gaseous LiCp; PBE0-D3(BJ); d(Li-C), centre to ligand: 2.085 Å; q_IAO of the central Li: 0.93 e; net Bader charge on the Li center: 0.87 e
gaseous LiMe⁺, doublet, cation of: methyllithium; ωB97X-D3(BJ); Li-C internuclear distance: 2.267 Å